DFT results

PBEsol+DMFT predicts that WMnO4 (space group Cmcm) (remark: not the ground state) has a max. long-lived d moment (PM state) of 4.830 μB and a largest unscreened (instantaneous) d-shell local moment of 4.848 μB.
PBEsol+DMFT predicts that RuTiSr4O8 (space group Cmmm) has a max. long-lived d moment (PM state) of 1.653 μB and a largest unscreened (instantaneous) d-shell local moment of 2.023 μB.